First-principles data

[optB88-vdW//r²SCAN+rVV10] bare TiN(100), reaction RuCp2 → C10H9Ru* + H* (by C-H scission, with the H going to the surface's N; RuCp2 = bis(cyclopentadienyl)ruthenium) at a full inhibitor layer of acetic acid (bound by AcOH → C2H3O2* + ½ H2; 5.6 per nm²), 1.78 nm² cell (remark: not checked against measurements; a higher saddle may lie on the way): energy of the transition state with respect to the separated reactants = 2.95 eV, activation energy from the adsorbed state = 3.58 eV, ΔETS, inhibited minus uninhibited surface, each at its best site = 2.64 eV
[r²SCAN+rVV10 on r²SCAN geometries] amorphous HfSiO₄ with one added Mo atom, charge 0, mean over cells (remark: not checked against measurements; a learned potential made the glass; charge or spin leaves the guest in some cells; an electronic state is unsure): activation barrier for moving 10 Å from the ground-state site = 2.09 eV
[HSE06 + Boltzmann transport with a constant mean free path] CrP₂ (No. 12), r2SCAN structure, axes b < c < a (remark: the same calculation in r2SCAN missed its lab check; a component's sign depends on the scattering that is assumed; so anisotropic that a polycrystal's value can lie far from the mean): direction-averaged initial slope dρ_H/dB of the ordinary Hall resistivity at 295 K (negative if electron-like) = 1.51 ×10⁻¹⁰ m³/C
[r²SCAN+rVV10] epitaxial Cu film lattice-matched in plane to fcc Co(110) (remark: this method missed its lab check on wetting): film growth energy per atom for ML 1 with unstrained bulk metal as the reference (negative sign = wetting) = -0.11 eV, layer 2 addition energy per atom, relative to the equilibrium bulk metal = -0.08 eV, layer 3 addition energy per atom, relative to the equilibrium bulk metal = -0.01 eV, surface energy change Δγ at 1 ML, with the film metal referenced to its bulk = -0.21 J/m², energy released per atom on forming the first monolayer from free gas-phase atoms (positive if exothermic) = 4.25 eV, first-monolayer subsurface energy relative to the surface overlayer, per atom (negative if burial is favoured) = 0.50 eV